First-principles data

## two-atom system of uncharged Cd and Sn in free space, lowest electronic state found, relative to the separate atoms
scalar-relativistic CCSD(T) results
remark: not checked against measurements
interaction energy (0.9 Å apart): 427.5 eV
interaction energy (1 Å apart): 278.3 eV
interaction energy (1.1 Å apart): 182.9 eV
interaction energy (1.2 Å apart): 118.0 eV
interaction energy (1.3 Å apart): 75.99 eV
interaction energy (1.4 Å apart): 49.15 eV

## amorphous InGaZnO4 (cooled at 270 K/ps), Ga atom (bonded to 4 O; 3.21 Å from the defect) at interstitial H (charge -1; as H on metal; nearest metals Zn at 1.7 Å, Zn at 1.7 Å, Zn at 2.4 Å, Zn at 2.5 Å and Zn at 3.0 Å)
r2SCAN meta-GGA results
remark: not checked against measurements; a learned potential made the glass; usually not the lowest form at this charge; without the cell's charged background, about 0.2 eV higher per unit of positive charge; with the core hole its sign may differ
initial-state Ga 1s binding-energy shift (relative to its element's mean in the defect-free film): 0.10 eV
initial-state Ga 1s binding-energy shift (relative to the same atom without the defect): -0.23 eV

## Sc-doped wurtzite GaN with Sc on 50% of cation sites, filling adjacent (0001) planes one after another, stress-free, Ga24Sc24N48 cell
DFT (PBEsol) results
remark: not checked against measurements
electromechanical coupling kt²: 5.2 %

## wurtzite GaN with 4.17% Sr and 4.17% Ti on the cation sublattice, stress-free, one quasi-random Ga44Sr2Ti2N48 cell, single domain
DFT (PBEsol) results
remark: not checked against measurements
elastic constant C11: 308 GPa
elastic constant C12: 127 GPa
elastic constant C13: 99 GPa
elastic constant C33: 331 GPa
elastic constant C44: 81 GPa

## two-atom system of uncharged Cd and Re in free space, lowest electronic state found, spin-unrestricted
scalar-relativistic r²SCAN results
remark: spin-contaminated, so the true ground state's may differ
net number of unpaired spins (0.4 Å apart): 3
net number of unpaired spins (0.6 Å apart): 1

## H-covered AlN(0001)-2×2 with N adatoms, reaction H* + H* → H2(g) (recombinative desorption) at an adatom and the nearest rest atom (N-H and Al-H), 1.00 nm² cell
HSE06-D3(BJ)//r²SCAN+rVV10 results
remark: r2SCAN+rVV10 missed its lab check on barriers
activation barrier: 3.02 eV
reverse barrier (from the adsorbed products): 0.21 eV

## Ta_Hf at the 180° domain wall on (100) in polar orthorhombic HfO2 (space group Pca2_1), with the tetragonal pattern kept and the polar layers in register, charge +1, defect at (0, 0, 0) of the non-polar parent's cell, one defect per 51 Å² of wall, wall moving with oxygen staying in its cation tetrahedron
PBEsol on r²SCAN+rVV10 geometries results
remark: not checked against measurements; the fixed cell favours places midway through a step; depends on the cell's width; uncorrected for its images' field, which can attract the wall
barrier for the wall to step through the defect (easier direction): 0.539 eV
barrier for the wall to step through the defect (harder direction): 0.540 eV
highest overall climb for the wall to pass the defect (easier direction): 0.539 eV
highest overall climb for the wall to pass the defect (harder direction): 0.540 eV

## hydroxylated wurtzite ZnO(0001) (5.6 bridging OH nm⁻²), reaction O-H* + O-Sn(NMe2)3* → (O)2Sn(NMe2)2* + HNMe2 (later ligand exchange; following O-H* + Sn(NMe2)4 → O-Sn(NMe2)3* + HNMe2; the grafted Sn is bonded to one O and one OH of the surface), 1.08 nm² cell
r²SCAN+rVV10 results
remark: not checked against measurements; the polar slab has an unscreened field
reaction energy (to the separated products): 0.67 eV
reaction energy (to the adsorbed products, before desorption): -0.27 eV
desorption energy of the gaseous product: 0.94 eV

## the gas-phase dissociative ionization e⁻ + ScMe2 → ScMe⁺ + CH3 + 2 e⁻
PBE0-D3(BJ)//ωB97X-D3(BJ) results
remark: not checked against measurements
thermochemical threshold energy at 0 K: 8.72 eV

## cubic yttrium oxide (space group Ia-3, #206), titanium incorporated on the yttrium sublattice, on the 8a site with 6 O neighbours at a mean 2.28 Å
r²SCAN with HSE06 band edges results
remark: less sure for a partly filled d or f shell; the host's gap may be too narrow; this method missed its lab check
transition level above valence band (+1/0): 3.98 eV
transition level below conduction band (+1/0): 1.67 eV

## two H sitting in one O vacancy of amorphous In-Ga-Zn oxide having In:Ga:Zn = 5:1:6, mean over sites
HSE06 + transition-state theory with r²SCAN prefactors results
remark: a learned potential made the glass; not checked against measurements
log10 of the lowest-barrier hop's rate per second (charge 0, H moves among the metals, at 100 °C): 3.7
log10 of the lowest-barrier hop's rate per second (charge 0, H moves among the metals, at 250 °C): 6.3
log10 of the lowest-barrier hop's rate per second (charge 0, H moves among the metals, at 400 °C): 7.8

## gas-phase dissociative ionization e⁻ + Sn(iPr) → Sn + iPr⁺ + 2 e⁻
PBE0-D3(BJ)//ωB97X-D3(BJ) results
remark: not checked against measurements; an atom's spin-orbit lowering may be too small
thermochemical threshold energy at 0 K: 9.17 eV

## elementary step SiH2I2* → SiH2I* + I* on the Ru/Si-terminated (110) surface of RuSi in the CsCl structure type
harmonic transition-state theory on rev-vdW-DF2 results
remark: this method missed its lab check on barriers; it probably has a faster way to split; only an estimate, as no saddle converged
log10 of the forward rate constant in s⁻¹ (200 °C): 11.3
log10 of the forward rate constant in s⁻¹ (300 °C): 11.6
log10 of the forward rate constant in s⁻¹ (400 °C): 11.8
log10 of the backward rate constant in s⁻¹ (300 °C, per site at unit coverages): 5.7
log10 of the reaction probability per collision from the gas (300 °C): 0.0

## third transition state in the aqueous cleavage of the Ti-N bond of Ti(OOH)(OH)2-NHTi(OH)3 (a cluster model of titanium nitride in peroxide) by H3PO4, 3 further explicit waters, etchant at 1 mol/L, a path on which the metal first binds the new group; at this point: Ti-N breaks
B3LYP-D4/C-PCM results
Ti-N distance (bond to the leaving group): 3.067 Å
magnitude of the imaginary frequency: 51 cm-1

## the gas-phase reaction Al(hmds)3 → Al(hmds)2 + hmds, hmds: bis(trimethylsilyl)amido
a collision-limit estimate on r²SCAN-D4//PBE0-D3(BJ) results
remark: not checked against measurements
log10 of an upper bound on the high-pressure rate constant in s⁻¹ (200 °C): -23.7
log10 of an upper bound on the high-pressure rate constant in s⁻¹ (300 °C): -15.3
log10 of an upper bound on the high-pressure rate constant in s⁻¹ (400 °C): -9.5

## a free-standing (201) film of 5 cation layers cut from antipolar orthorhombic (Pbca) Hf0.5Zr0.5O2, indexed on a 10.0 × 5.2 × 5.1 Å cell, Hf and Zr in alternate planes, bare
r²SCAN+rVV10 results
remark: not checked against measurements; it may have no barrier to the lower form; only metastable
surface stress along the cell's 5.24 Å edge (positive if tensile): -0.73 N/m
surface stress perpendicular to the cell's 5.24 Å edge (positive if tensile): 5.89 N/m
magnitude of the shear surface stress along the cell's 5.24 Å edge: 0.06 N/m